Calculated properties

Compound & Space group & Method & Remark & Hole mass (harmonic mean over directions) [m_e] \\
\hline
MgO6SiY2 & R-3, #148 & r2SCAN meta-GGA & doubtful & 1.971 \\
AlCsTe2 & C2/c, #15 & DFT-LDA & - & 0.697 \\
AuBa2FO2 & R-3m, #166 & DFT (PBEsol) & doubtful & 3.707 \\
AuBiO8W2 & I-4, #82 & DFT (PBEsol) & doubtful: two programs disagree under PBEsol & 4.434 \\
HgMg4O5 & I4/m, #87 & DFT-LDA & doubtful & 1.856 \\
LaInSe2 & P21/m & r2SCAN meta-GGA & - & 0.908 \\
As4Ga5Sb & I-4, #82 & DFT (PBEsol) & doubtful: the gap is so narrow that the bands may be inverted & 0.050 \\
LaPdSb & F-43m, #216 & SCAN+rVV10 & - & 0.167 \\